DyFe3(BO3)4 in P3121 | r2SCAN+U | mean Bader basin volume (Dy): 13.5 Å³ | mean Bader basin volume (Fe): 7.6 Å³ | mean Bader basin volume (B): 1.5 Å³ | mean Bader basin volume (O): 13.0 Å³
KTlZnCl₆ in P312 | r2SCAN+rVV10 | field gradient Vzz (K): -0.78 ×10²¹ V/m² | field gradient's asymmetry (K): 0.00 | quadrupole coupling size (K): 1.14 MHz | highest NQR line (K): 0.572 MHz | field gradient Vzz (Tl): 2.14 ×10²¹ V/m² | field gradient's asymmetry (Tl): 0.00
MnAg₄Au₅ in P4/mmm | r²SCAN | electrons per atom (filled shells, Mn 3d): 5.5 | band centre from the Fermi level (filled shells, Mn 3d): -3.54 eV | electrons per atom (filled shells, Ag 4d): 9.9 | band centre from the Fermi level (filled shells, Ag 4d): -4.67 eV | electrons per atom (filled shells, Au 5d): 9.8 | band centre from the Fermi level (filled shells, Au 5d): -4.44 eV
LaY₂Ni₄Al₂ in C2/m | r²SCAN | nearest neighbours (Ni–Al): 2.42 Å | nearest neighbours (La–Ni): 2.80 Å | nearest neighbours (Y–Ni): 2.81 Å
Cs₆Au₂Br₃Cl in C2/m | r2SCAN+rVV10 | electron density of states mass: 0.63 m_e | effective density of conduction states at 300 K: 1.2e+19 per cm³ | distance to the next conduction band: 0.08 eV | hole mass: 7.1 m_e | hole density of states mass: 9.5 m_e | effective density of valence states at 300 K: 7.3e+20 per cm³
LaSbTe in P4/nmm | r2SCAN+rVV10 | band centre from the Fermi level (filled shells, Sb 5p): -2.45 eV | electrons per atom (filled shells, Te 5s): 1.7 | band centre from the Fermi level (filled shells, Te 5s): -10.44 eV | electrons per atom (filled shells, Te 5p): 4.5 | band centre from the Fermi level (filled shells, Te 5p): -2.11 eV
HfRhPdPt in Pmmm | r²SCAN | formation energy: -0.95 eV per atom
Rb₆TiF₁₂ in R-3 | r²SCAN | nearest neighbours (Ti–F): 1.88 Å | nearest neighbours (F–F): 2.36 Å | nearest neighbours (Rb–F): 2.71 Å